Computed values

- HBr on a Si(100)-(2×1) slab whose dimer atoms each carry one H, associative (non-dissociative) adsorption at 0.85 nm⁻²: r2SCAN+rVV10 in VASP (remark: not checked against measurements) electronic adsorption energy ΔE_ads, exothermic negative -0.17 eV
- Al(acac)(CH3)2* on Mo(321), acac: acetylacetonate: optB88-vdW//rev-vdW-DF2 (remark: the same calculation in rev-vdW-DF2 missed its lab check; some starts fell apart, so it may be short-lived) adsorbate binding energy (negative = attractive) -3.46 eV, E_form using solid Al and CH₄, H₂O and H₂ gases as references 0.84 eV